| compound | case | theory | remark | result |
|---|---|---|---|---|
| W_Hf near the a-HfO<sub>2</sub>/a-InGaZn<sub>4</sub>O<sub>7</sub> interface | a-HfO<sub>2</sub> side, 0.6 Å from interface 1, site with 5 O nearest neighbors | TASK | one site in one model; one charge is only metastable; the same calculation in HSE06 missed its lab check | (+2/+1) charge transition level above the a-InGaZn<sub>4</sub>O<sub>7</sub> VBM 2.37 eV |
| Zn on Al's site near the interface of amorphous Al2O3 on amorphous InGaZn4O7 | 5.1 Å into the amorphous Al2O3 from interface 2, at a site bonded to 5 O | DFT-r2SCAN | one site in one model; a metastable level in HSE06; the same calculation in HSE06 missed its lab check | (0/-1) charge transition level above the a-InGaZn<sub>4</sub>O<sub>7</sub> VBM 0.34 eV |